the (010) orthorhombic Mg2SiO4 surface [No. 55] (8.8 Å slab) was studied in PBEsol, where its ionization energy equals 5.93 eV. the (010) orthorhombic BaAl2Si2 surface [No. 62] (4.3 Å slab) was studied in PBE, where its ionization energy equals 3.65 eV. A 2D slab of trigonal InGaSSe [No. 156] (3 monolayers) was studied in optB88-vdW (remark: doubtful), where its ionization energy equals 5.75 eV. The (010) surface of orthorhombic ZnSiN2 [Pna21] (9.5 Å film) was studied in PBE+D3(BJ), where its ionization energy equals 6.02 eV. In experiments on Li3Bi (Fm-3m), the ionisation energy is 3.6 eV (photoemissive threshold). Within HSE06+D3(BJ), the (0001) hexagonal Li3Bi surface [No. 194] (17.0 Å slab) is found to have an ionization energy of 3.33 eV. the (100) orthorhombic Cd2ZnS2Se surface [No. 44] (4.1 Å slab) was studied in HSE06, where its ionization energy equals 6.49 eV. A 2D slab of tolbachite (CuCl2) [No. 12] (4 monolayers) was studied in PBE0, where its ionization energy equals 8.37 eV. Within WC, a (010) slab of scotlandite (PbSO3) (8.0 Å slab) is found to have an ionization energy of 5.65 eV. Within PBEsol, a sheet of Hf2Zr2P4ICl3 (remark: doubtful) is found to have an ionization energy of 5.63 eV. The (010) surface of TaNbAsP [Imm2] (3.4 Å film) was studied in r2SCAN, where its ionization energy equals 4.99 eV. As measured, CuI (F-43m) has an ionisation energy of 6 eV (photoemission threshold). A 2D slab of trigonal CuI [No. 156] (2 monolayers) was studied in LDA, where its ionization energy equals 4.97 eV. The (11-20) surface of LaYO3 [P-3m1] (7.5 Å film) was studied in r2SCAN, where its ionization energy equals 4.30 eV. The (010) surface of Pb3HgSeTe3 [Amm2] (6.1 Å film) was studied in PBEsol, where its ionization energy equals 4.53 eV. The (110) surface of HfPtS2Se2 [Imm2] (10.6 Å film) was studied in HSE06+D3(BJ)-ATM, where its ionization energy equals 6.15 eV. Within r2SCAN+D3(BJ), a sheet of SiS2 [P42/nmc] (4 layers) is found to have an ionization energy of 5.85 eV. the (11-20) trigonal InGaN2 surface [No. 156] (5.0 Å slab) was studied in HSE06@PBE, where its ionization energy equals 6.11 eV.